With r2SCAN shifted to the HSE06 gap+SOC, we obtain for KAuBr2 (space group #166) a refractive index at 589 nm (E ⊥ c) of 1.60 and an index of refraction along c at a wavelength of 589 nm of 1.85.
Calculations on C14H11BrN2O4 (space group P-1) with r2SCAN+rVV10 shifted to the HSE06 gap yield a refractive index at 589 nm in a direction 32° from the b axis of 1.55, a refractive index at 589 nm at 26° to the c axis of 2.15 and a n(589 nm) at 33° from the a axis of 2.32.